Simulation summary

PBEsol+SOC predicts that Ni2FeGaN in P4/mmm has a magnetization M of 0.39 μ_B/atom.

LDA gives MnFeCo4Ga2 in P4/mmm a magnetization M of 1.13 μ_B/atom.

GGA-PBEsol gives Pb3ZrTiRuO9 in Amm2 (+2.4% biaxial strain in the (100) plane, other dimensions held) a magnetization M of 0.12 μ_B/atom.

r²SCAN predicts that Mg2CrTaN4 in P2/m (+1.5% uniaxial strain along [100]) has a magnetization M of 0.00 μ_B/atom.

r²SCAN gives Co8Fe4AlSi3 in Pm-3m (-3% biaxial strain in the (001) plane) a magnetization M of 1.43 μ_B/atom.

CAM-B3LYP gives CaFeBi2O6 in R3 a magnetization M of 0.20 μ_B/atom.

HSE gives VMnPt4Al2 in P4mm (+1.5% shear strain between [100] and [001]) a magnetization M of 0.00 μ_B/atom.

r²SCAN predicts that Ti2MnFe in Pm-3m (remark: doubtful) has a magnetization M of 0.18 μ_B/atom.

r²SCAN gives FeCo4Ni4 in I4/mmm a magnetization M of 1.40 μ_B/atom.

vdW-DF2 predicts that Fe5Sn in C2/m (spins ferromagnetic) has a magnetization M of 1.89 μ_B/atom.

GGA-PBEsol gives Gd2Mn2O7 in C2/m (-2.4% uniaxial strain along [100]) a magnetization M of 1.82 μ_B/atom.

GGA-PBEsol gives UAg2Si2 in I4/mmm a magnetization M of 0.00 μ_B/atom.

rev-vdW-DF2 predicts that PdCrSe4 in P2/m (spins alternating (010) planes) has a magnetization M of 0.00 μ_B/atom.

HSE gives Ni7Ag in Fm-3m (remark: doubtful: the cells may be in different spin or electronic states, so their differences needn't come from the stated change) a magnetization M of 0.91 μ_B/atom.

LDA gives InV4NiSe8 in F-43m a magnetization M of 0.36 μ_B/atom.

r²SCAN predicts that NaAgRuCl6 in P312 has a magnetization M of 0.22 μ_B/atom.

LAK predicts that L12 FePd3 in Pm-3m has a magnetization M of 1.08 μ_B/atom. Measurements on it find a saturation moment per atom of 1 μB (Cu3Au type, approximate value).

r²SCAN gives Fe2AgGa3 in P4/mmm (spins alternating (110) planes) a magnetization M of 0.00 μ_B/atom.

LDA (VWN) gives CoNi2Ga in P4/mmm (-3% biaxial strain in the (001) plane) a magnetization M of 0.43 μ_B/atom.

r²SCAN predicts that Co3Si2 in R-3m has a magnetization M of 0.30 μ_B/atom.

GGA-PBEsol predicts that LiMnS2 in C2/m (at 6 GPa) has a magnetization M of 0.00 μ_B/atom.

SCAN+rVV10 predicts that Co5Ni3 in Cmmm (+2.25% uniaxial strain along [100]) has a magnetization M of 1.41 μ_B/atom.

r²SCAN predicts that Mn2CoPt2Fe3 in Amm2 has a magnetization M of 2.39 μ_B/atom.

r²SCAN predicts that SrCuCl4 in I4/mcm has a magnetization M of 0.17 μ_B/atom.

GGA-PBEsol predicts that Sr2YFeO6 in Fm-3m has a magnetization M of 0.30 μ_B/atom.

HSE gives ZrNb2VN4 in P2/m (spins alternating (001) planes) a magnetization M of 0.05 μ_B/atom.

rev-vdW-DF2 predicts that OsHBr2Cl4 in C2/m has a magnetization M of 0.38 μ_B/atom.

r2SCAN+SOC gives VSn2PtTe8 in P-3m1 a magnetization M of 0.14 μ_B/atom.

mBEEF gives HoY2O4I in P4/mmm a magnetization M of 0.50 μ_B/atom.

r²SCAN predicts that GaCoF6 in R-3 (+1.5% uniaxial strain along [0001], other dimensions held) has a magnetization M of 0.50 μ_B/atom.

GGA-PBEsol predicts that MoFe2Pt3 in P4/mmm has a magnetization M of 1.09 μ_B/atom.

AM05 gives CaMnRuGe2 in I-4m2 (spins parallel) a magnetization M of 0.51 μ_B/atom.